Calculated properties

enargite-type Cu₃PS₄; mBJ; theoretical largest energy gap near the Fermi level 1.546 eV; theoretical energy separation between the highest filled and lowest empty states 1.546 eV
CaZn₂Si₂ (I4/mmm), (1 0 0) facet, film thickness 6.3 Å; vdW-DF3-opt2; average DOS within approximately ±0.2 eV of the Fermi level 0.465 states/eV per atom
Ni₂GeO₄ (I4₁/amd); mBJ; largest on-site spin moment 1.779 Bohr magnetons; vs experiment: Ni2GeO4 (spinel, Fd-3m): ordered moment 2.2 μB (for Ni, neutron diffraction)
Li₂O (P4₂/mnm), (0 0 1) facet, film thickness 4.6 Å; HSE06 hybrid DFT; ionisation energy 5.61 eV
Sc5Te3 (P63/mcm); SG4; average DOS within approximately ±0.4 eV of the Fermi level 0.887 states/eV per atom
Mg2Pb3S3Se2 (R3m), (11-20) surface, 6.0 Å film; HISS+SOC (remark: doubtful: it includes the strain energy of another functional's geometry); surface formation energy 0.51 J/m^2
ordered IrIn₀.₂Al₀.₈ (P4/mmm); r2SCAN meta-GGA; formation energy from the elements -0.87 eV/atom
Sc2AsSe (R-3m), (11-20) surface, 3.8 Å film; MACE-MPA-0 (machine-learned potential); surface formation energy 0.86 J/m^2
ordered InP₀.₅Sb₀.₅, (110) slab, ~9 Å thick; TM; ionisation energy 4.92 eV
Cd2HgSSe2 (Cmc21); SevenNet-l3i5 (machine-learned potential); formation energy from the elements -0.47 eV/atom
Mo₄InGeC₂ (P6̄m2), C-site Cl, 1-in-8 replacement; vdW-DF3-opt2 (remark: doubtful: it includes the strain energy of another functional's geometry); ΔE_sub 2.74 eV
HfTi₅NbN₇ (Imm2); PET-OMAD-S (machine-learned potential); bulk modulus B 266 GPa
BaScTe₃ (P1̄), Sc-site Y, 1-in-6 replacement; HSE06 hybrid DFT (remark: doubtful: it relaxed to a cell whose proportions differ from the given one's by over 8%); ΔE_sub -0.61 eV
Mg₅Pt₂ (C2/c), (0 0 1) facet, film thickness 3.7 Å; r²SCAN+D3(BJ)+SOC; vacuum work function 2.93 eV
PdAu₄SnAs₂ (Immm); PET-MAD-S 1.6 (machine-learned potential); isotropic shear modulus μ (Hill approximation) 7.46 GPa; Hill Young's modulus EH 21.88 GPa; maximum phonon frequency at Γ (simulation cell) 175.4 cm^-1; Voigt-Reuss-Hill Poisson ratio ν_VRH 0.466; polycrystalline longitudinal elastic wave velocity vl 3.068 km s⁻¹; polycrystalline transverse sound velocity 0.774 km s⁻¹
Zr₂Mo₂C₃ (R3m); vdW-DF3-opt1; average DOS within approximately ±0.2 eV of the Fermi level 0.598 states/eV per atom
Mg₄FeRh₅ (P4/mmm); r2SCAN meta-GGA; atomic volume 14.5 Å³ per atom
CdAl2Te4 (P-42m), neutral Al-on-Cd antisite, 28-atom cell; DFT-LDA; theoretical largest energy gap near the Fermi level 1.119 eV; theoretical energy separation between the highest filled and lowest empty states 0.000 eV
RhPt2Sn4 (R-3m), (10-11) surface, 7.2 Å film; r2SCAN meta-GGA; surface formation energy 0.88 J/m^2
BaCuBiTe₃ (P2₁/m), (0 1 0) facet, film thickness 8.8 Å; HSE06 hybrid DFT; theoretical lowest direct band-gap energy E_dir 1.782 eV
irarsite (IrAsS) (P2₁3); PET-OMat-S (machine-learned potential); formation energy from the elements -0.56 eV/atom
Cr₃Fe₃GeAs₂ (P31m), Fe-site Au, 1-in-9 replacement; PBEsol+DMFT; largest long-lived d-shell local moment in the paramagnetic state 2.931 Bohr magnetons; max. d-shell μ_inst 3.319 Bohr magnetons
AuIn2 (Fm-3m), Ru substituting for In, 25% Ru; DFT (PBEsol); average DOS within approximately ±0.4 eV of the Fermi level 0.709 states/eV per atom
LaSc₂Rh₉ (C2/m), Rh-site Co (12-fold site), 1-in-27 replacement; r2SCAN meta-GGA (remark: doubtful: it includes the strain energy of another functional's geometry); ΔE_sub 0.43 eV